Computed values

With SevenNet-0 (machine-learned potential), we obtain for SrAl₂TiO₆ (space group #121) (remark: without LO-TO splitting) a highest zone-center phonon frequency of 807 cm-1.